DFT results

We ran DFT (r2SCAN) on cubic SiC [F-43m, cubic] ((111)[-1-12] shear loading, all other σ_ij = 0) and found that its distance between the Si-C neighbours that the load stretches most (at 32.4% shear strain) is 2.090 Å, its distance between the Si-C neighbours that the load stretches most (at 33.2% shear strain) is 2.117 Å and its distance between the Si-C neighbours that the load stretches most (at 35% shear strain) is 2.192 Å.